DFT results

Crystal & Case & Theory & Remark & Result \\
\hline
amorphous In-Ga oxide (In:Ga = 1:2) & O atom (bonded to 3 Ga; 2.73 Å from the defect) at an O vacancy holding one H (charge +1; as H on metal; the missing O was bonded to 4 Ga; nearest metals Ga at 1.8 Å, Ga at 2.0 Å, Ga at 2.2 Å, Ga at 2.2 Å and Ga at 3.3 Å) & r2SCAN meta-GGA & not checked against measurements; a learned potential made the glass; without the cell's charged background, about 0.2 eV higher per unit of positive charge; with the core hole its sign may differ & initial-state O 1s core-level shift (CLS) from the mean O binding energy in the defect-free film 0.27 eV; initial-state oxygen 1s core-electron binding energy minus that of the same atom without the defect 0.22 eV \\
amorphous In-Zn-O with In:Zn = 5:1 & O atom (bonded to 3 In and 1 Zn; 3.91 Å from the defect) at interstitial H (charge -1; as H on metal; nearest metals In at 1.9 Å, In at 2.0 Å, In at 2.2 Å, In at 3.2 Å and Zn at 3.3 Å) & r2SCAN meta-GGA & not checked against measurements; a learned potential made the glass; usually not the lowest form at this charge; without the cell's charged background, about 0.2 eV higher per unit of positive charge; with the core hole its sign may differ & initial-state O 1s core-level shift (CLS) from the mean O binding energy in the defect-free film -0.11 eV; initial-state oxygen 1s core-electron binding energy minus that of the same atom without the defect -0.09 eV \\
amorphous multicomponent oxide with In, Ga and Zn cations in a mole ratio of 1:1:2 & O atom (bonded to 2 Ga and 1 Zn; 3.66 Å from the defect) at interstitial H (charge +1; as a hydroxyl; nearest metals Ga at 2.4 Å, Zn at 2.6 Å, Zn at 2.8 Å, Ga at 2.8 Å and In at 3.0 Å) & r2SCAN meta-GGA & not checked against measurements; a learned potential made the glass; without the cell's charged background, about 0.2 eV higher per unit of positive charge; with the core hole its sign may differ & initial-state O 1s core-level shift (CLS) from the mean O binding energy in the defect-free film -0.22 eV; initial-state oxygen 1s core-electron binding energy minus that of the same atom without the defect 0.08 eV \\
low-density amorphous structure of InGaZnO$_4$ at 5.24 grams per cubic centimetre & O atom (bonded to 2 In and 1 Ga; 3.57 Å from the defect) at interstitial H (charge +1; as a hydroxyl; nearest metals In at 2.6 Å, In at 2.7 Å, Ga at 3.0 Å, Ga at 3.1 Å and Zn at 3.1 Å) & r2SCAN meta-GGA & not checked against measurements; a learned potential made the glass; without the cell's charged background, about 0.2 eV higher per unit of positive charge; with the core hole its sign may differ & initial-state O 1s core-level shift (CLS) from the mean O binding energy in the defect-free film 0.47 eV; initial-state oxygen 1s core-electron binding energy minus that of the same atom without the defect 0.13 eV \\
amorphous multicomponent oxide with In, Ga and Zn cations in a mole ratio of 2:1:1 & O atom (bonded to 2 In, 1 Ga and 1 Zn; 3.28 Å from the defect) at an O vacancy (charge +2; the missing O was bonded to 2 In, 1 Ga and 1 Zn; nearest metals Zn at 2.2 Å, Ga at 2.4 Å, In at 2.4 Å, In at 2.6 Å and Zn at 3.5 Å) & r2SCAN meta-GGA & not checked against measurements; a learned potential made the glass; without the cell's charged background, about 0.2 eV higher per unit of positive charge; with the core hole its sign may differ & initial-state O 1s core-level shift (CLS) from the mean O binding energy in the defect-free film 0.43 eV; initial-state oxygen 1s core-electron binding energy minus that of the same atom without the defect 0.20 eV \\
amorphous multicomponent oxide with In, Ga and Zn cations in a mole ratio of 3:1:1 & O atom (bonded to 4 In; 2.96 Å from the defect) at an O vacancy holding two H (charge 0; as two H on metals; the missing O was bonded to 3 In; nearest metals In at 2.0 Å, In at 2.2 Å, In at 2.5 Å, Zn at 2.6 Å and In at 3.6 Å) & r2SCAN meta-GGA & not checked against measurements; a learned potential made the glass; with the core hole its sign may differ & initial-state O 1s core-level shift (CLS) from the mean O binding energy in the defect-free film 0.33 eV; initial-state oxygen 1s core-electron binding energy minus that of the same atom without the defect 0.08 eV \\
am-In$_2$O$_3$ & O atom (bonded to 4 In; 3.09 Å from the defect) at an O vacancy holding one H (charge -1; as H on metal; the missing O was bonded to 3 In; nearest metals In at 1.8 Å, In at 1.9 Å, In at 2.2 Å, In at 3.5 Å and In at 3.5 Å) & r2SCAN meta-GGA & not checked against measurements; a learned potential made the glass; it may ionize in a larger cell; metals trap two of the electrons, and in HSE06 such forms are almost never as stable as charge +1; without the cell's charged background, about 0.2 eV higher per unit of positive charge; with the core hole its sign may differ & initial-state O 1s core-level shift (CLS) from the mean O binding energy in the defect-free film 0.21 eV; initial-state oxygen 1s core-electron binding energy minus that of the same atom without the defect 0.14 eV \\
amorphous multicomponent oxide with In, Ga and Zn cations in a mole ratio of 4:2:3 & O atom (bonded to 2 In, 1 Ga and 1 Zn; 3.81 Å from the defect) at interstitial H (charge +1; as a hydroxyl; nearest metals Ga at 2.5 Å, In at 2.5 Å, In at 2.6 Å, Ga at 2.7 Å and In at 2.8 Å) & r2SCAN meta-GGA & not checked against measurements; a learned potential made the glass; without the cell's charged background, about 0.2 eV higher per unit of positive charge; with the core hole its sign may differ & initial-state O 1s core-level shift (CLS) from the mean O binding energy in the defect-free film 0.09 eV; initial-state oxygen 1s core-electron binding energy minus that of the same atom without the defect 0.06 eV \\
amorphous In-Zn-O with In:Zn = 2:1 & O atom (bonded to 4 In; 3.67 Å from the defect) at interstitial H (charge +1; as a hydroxyl; nearest metals Zn at 2.7 Å, In at 2.7 Å, In at 2.9 Å, Zn at 3.0 Å and In at 3.2 Å) & r2SCAN meta-GGA & not checked against measurements; a learned potential made the glass; without the cell's charged background, about 0.2 eV higher per unit of positive charge; with the core hole its sign may differ & initial-state O 1s core-level shift (CLS) from the mean O binding energy in the defect-free film 0.01 eV; initial-state oxygen 1s core-electron binding energy minus that of the same atom without the defect 0.20 eV \\
amorphous Ga-Zn oxide (Ga:Zn = 5:1) & O atom (bonded to 2 Ga and 1 Zn; 3.04 Å from the defect) at interstitial H (charge +1; as a hydroxyl; nearest metals Ga at 2.4 Å, Ga at 2.6 Å, Ga at 2.6 Å, Ga at 2.8 Å and Ga at 3.4 Å) & r2SCAN meta-GGA & not checked against measurements; a learned potential made the glass; includes a lasting rearrangement of the glass; without the cell's charged background, about 0.2 eV higher per unit of positive charge; with the core hole its sign may differ & initial-state O 1s core-level shift (CLS) from the mean O binding energy in the defect-free film 0.14 eV; initial-state oxygen 1s core-electron binding energy minus that of the same atom without the defect 0.19 eV \\
amorphous Ga2O3 & O atom (bonded to 4 Ga; to 3 Ga without the defect; 3.70 Å from the defect) at an O vacancy holding two H (charge +2; as one H on metal and a hydroxyl; the missing O was bonded to 3 Ga; nearest metals Ga at 1.8 Å, Ga at 1.9 Å, Ga at 2.2 Å, Ga at 2.8 Å and Ga at 2.9 Å) & r2SCAN meta-GGA & not checked against measurements; a learned potential made the glass; without the cell's charged background, about 0.2 eV higher per unit of positive charge; with the core hole its sign may differ & initial-state O 1s core-level shift (CLS) from the mean O binding energy in the defect-free film 0.27 eV; initial-state oxygen 1s core-electron binding energy minus that of the same atom without the defect 0.45 eV \\
amorphous multicomponent oxide with In, Ga and Zn cations in a mole ratio of 4:1:1 & O atom (bonded to 3 In; 3.81 Å from the defect) at an O vacancy holding one H (charge +1; as H on metal; the missing O was bonded to 4 In; nearest metals In at 2.0 Å, In at 2.1 Å, In at 2.2 Å, In at 2.8 Å and In at 3.7 Å) & r2SCAN meta-GGA & not checked against measurements; a learned potential made the glass; without the cell's charged background, about 0.2 eV higher per unit of positive charge; with the core hole its sign may differ & initial-state O 1s core-level shift (CLS) from the mean O binding energy in the defect-free film -0.09 eV; initial-state oxygen 1s core-electron binding energy minus that of the same atom without the defect 0.27 eV \\
amorphous Ga-Zn-O with Ga:Zn = 1:5 & O atom (bonded to 4 Zn; 3.02 Å from the defect) at interstitial H (charge -1; as a hydroxyl; nearest metals Zn at 2.4 Å, Zn at 2.4 Å, Zn at 2.6 Å, Zn at 2.6 Å and Zn at 2.7 Å) & r2SCAN meta-GGA & not checked against measurements; a learned potential made the glass; metals trap two of the electrons, and in HSE06 such forms are almost never as stable as charge +1; includes a lasting rearrangement of the glass; without the cell's charged background, about 0.2 eV higher per unit of positive charge; with the core hole its sign may differ & initial-state O 1s core-level shift (CLS) from the mean O binding energy in the defect-free film -0.28 eV; initial-state oxygen 1s core-electron binding energy minus that of the same atom without the defect -0.15 eV \\
amorphous multicomponent oxide with In, Ga and Zn cations in a mole ratio of 1:3:2 & O atom (bonded to 2 Ga and 1 Zn; 3.81 Å from the defect) (the higher in shift of 2 such) at an O vacancy holding one H (charge -1; as H on metal; the missing O was bonded to 3 Ga; nearest metals Ga at 1.4 Å, In at 2.1 Å, Zn at 2.4 Å, Ga at 3.3 Å and Ga at 3.4 Å) & r2SCAN meta-GGA & not checked against measurements; a learned potential made the glass; metals trap two of the electrons, and in HSE06 such forms are almost never as stable as charge +1; without the cell's charged background, about 0.2 eV higher per unit of positive charge; with the core hole its sign may differ & initial-state O 1s core-level shift (CLS) from the mean O binding energy in the defect-free film 0.18 eV; initial-state oxygen 1s core-electron binding energy minus that of the same atom without the defect 0.01 eV \\
amorphous multicomponent oxide with In, Ga and Zn cations in a mole ratio of 5:1:3 & O atom (bonded to 3 In and 1 Zn; 3.12 Å from the defect) at an O vacancy holding two H (charge +2; as one H on metal and a hydroxyl; the missing O was bonded to 3 In and 1 Zn; nearest metals In at 2.0 Å, In at 2.5 Å, In at 2.6 Å, Zn at 2.6 Å and In at 3.6 Å) & r2SCAN meta-GGA & not checked against measurements; a learned potential made the glass; without the cell's charged background, about 0.2 eV higher per unit of positive charge; with the core hole its sign may differ & initial-state O 1s core-level shift (CLS) from the mean O binding energy in the defect-free film 0.20 eV; initial-state oxygen 1s core-electron binding energy minus that of the same atom without the defect 0.01 eV \\
amorphous multicomponent oxide with In, Ga and Zn cations in a mole ratio of 3:1:2 & O atom (bonded to 3 In and 1 Ga; 3.81 Å from the defect) at interstitial H (charge +1; as a hydroxyl; nearest metals In at 2.6 Å, In at 2.6 Å, In at 2.7 Å, Ga at 2.8 Å and Ga at 2.9 Å) & r2SCAN meta-GGA & not checked against measurements; a learned potential made the glass; without the cell's charged background, about 0.2 eV higher per unit of positive charge; with the core hole its sign may differ & initial-state O 1s core-level shift (CLS) from the mean O binding energy in the defect-free film 0.48 eV; initial-state oxygen 1s core-electron binding energy minus that of the same atom without the defect 0.11 eV \\
amorphous multicomponent oxide with In, Ga and Zn cations in a mole ratio of 5:1:6 & O atom (bonded to 1 In, 1 Ga and 1 Zn; to 1 In, 1 Ga and 2 Zn without the defect; 2.90 Å from the defect) at interstitial H (charge -1; as a hydroxyl; nearest metals Zn at 2.3 Å, Zn at 2.3 Å, Zn at 2.5 Å, In at 2.6 Å and Ga at 2.7 Å) & r2SCAN meta-GGA & not checked against measurements; a learned potential made the glass; it may ionize in a larger cell; metals trap two of the electrons, and in HSE06 such forms are almost never as stable as charge +1; includes a lasting rearrangement of the glass; without the cell's charged background, about 0.2 eV higher per unit of positive charge; with the core hole its sign may differ & initial-state O 1s core-level shift (CLS) from the mean O binding energy in the defect-free film -0.27 eV; initial-state oxygen 1s core-electron binding energy minus that of the same atom without the defect -0.43 eV \\
amorphous multicomponent oxide with In, Ga and Zn cations in a mole ratio of 1:2:1 & O atom (bonded to 2 In, 1 Ga and 1 Zn; 3.77 Å from the defect) at interstitial H (charge +1; as a hydroxyl; nearest metals In at 2.7 Å, Ga at 2.9 Å, In at 2.9 Å, Ga at 3.2 Å and Ga at 3.3 Å) & r2SCAN meta-GGA & not checked against measurements; a learned potential made the glass; includes a lasting rearrangement of the glass; without the cell's charged background, about 0.2 eV higher per unit of positive charge; with the core hole its sign may differ & initial-state O 1s core-level shift (CLS) from the mean O binding energy in the defect-free film -0.12 eV; initial-state oxygen 1s core-electron binding energy minus that of the same atom without the defect -0.52 eV \\
amorphous multicomponent oxide with In, Ga and Zn cations in a mole ratio of 2:2:1 & O atom (bonded to 2 In and 2 Zn; 2.46 Å from the defect) at interstitial H (charge -1; as H on metal; nearest metals Zn at 1.9 Å, In at 1.9 Å, In at 2.1 Å, In at 3.2 Å and In at 3.3 Å) & r2SCAN meta-GGA & not checked against measurements; a learned potential made the glass; usually not the lowest form at this charge; without the cell's charged background, about 0.2 eV higher per unit of positive charge; with the core hole its sign may differ & initial-state O 1s core-level shift (CLS) from the mean O binding energy in the defect-free film -0.25 eV; initial-state oxygen 1s core-electron binding energy minus that of the same atom without the defect -0.07 eV \\
amorphous multicomponent oxide with In, Ga and Zn cations in a mole ratio of 3:2:1 & O atom (bonded to 3 In; 1.79 Å from the defect) at interstitial H (charge +1; as a hydroxyl; nearest metals In at 2.5 Å, In at 2.7 Å, In at 2.7 Å, In at 2.9 Å and Ga at 2.9 Å) & r2SCAN meta-GGA & not checked against measurements; a learned potential made the glass; without the cell's charged background, about 0.2 eV higher per unit of positive charge; with the core hole its sign may differ & initial-state O 1s core-level shift (CLS) from the mean O binding energy in the defect-free film 0.03 eV; initial-state oxygen 1s core-electron binding energy minus that of the same atom without the defect 0.18 eV \\
amorphous multicomponent oxide with In, Ga and Zn cations in a mole ratio of 1:1:4 & O atom (bonded to 1 Ga and 2 Zn; 4.00 Å from the defect) at an O vacancy (charge +2; the missing O was bonded to 4 Zn; nearest metals Zn at 2.0 Å, Zn at 2.1 Å, Zn at 2.2 Å, Zn at 2.8 Å and Zn at 3.3 Å) & r2SCAN meta-GGA & not checked against measurements; a learned potential made the glass; without the cell's charged background, about 0.2 eV higher per unit of positive charge; with the core hole its sign may differ & initial-state O 1s core-level shift (CLS) from the mean O binding energy in the defect-free film -0.47 eV; initial-state oxygen 1s core-electron binding energy minus that of the same atom without the defect -0.02 eV \\
amorphous multicomponent oxide with In, Ga and Zn cations in a mole ratio of 2:3:1 & interstitial H (charge -1) & r2SCAN meta-GGA & not checked against measurements; a learned potential made the glass; without the cell's charged background, about 0.2 eV higher per unit of positive charge; with the core hole its sign may differ; some sites include a lasting rearrangement of the glass; most sites probably have a lower form & average over 8 defect sites of the mean initial-state O 1s core-level binding-energy shift of O atoms within 4 Å of the defect, relative to the same atoms without the defect -0.15 eV; initial-state ΔE$_B$(O 1s) (mean for the defect's O neighbors within 4 Å, referenced to the same atoms in the defect-free cell, lowest of 8 sites) -0.25 eV; ΔBE(O 1s) (initial state, with defect minus without for the same atoms, mean over O at r ≤ 4 Å from the defect, max over 8 sites) 0.05 eV \\
amorphous In-Zn oxide (In:Zn = 1:3) & O atom (bonded to 2 In and 2 Zn; 3.05 Å from the defect) (the lower in shift of 2 such) at an O vacancy holding one H (charge +1; as H on metal; the missing O was bonded to 1 In and 3 Zn; nearest metals Zn at 2.0 Å, Zn at 2.0 Å, In at 2.4 Å, Zn at 2.4 Å and Zn at 3.2 Å) & r2SCAN meta-GGA & not checked against measurements; a learned potential made the glass; without the cell's charged background, about 0.2 eV higher per unit of positive charge; with the core hole its sign may differ & initial-state O 1s core-level shift (CLS) from the mean O binding energy in the defect-free film -0.13 eV; initial-state oxygen 1s core-electron binding energy minus that of the same atom without the defect 0.01 eV \\